Simulation summary

Formula & Symmetry & System & Method & Remark & Result \\
\hline
monoclinic Hg2ZnTe3 & C2, #5 & (001)-plane biaxial strain: +2%, cell clamped out of plane & DFT-PBE & doubtful & conduction-band effective mass 0.37 m0 \\
orthorhombic YSc2AlN4 & Cmme, #67 & - & PET-OMAD-S+D3(BJ) (machine-learned potential) & - & atomic volume 11.2 Å^3/atom \\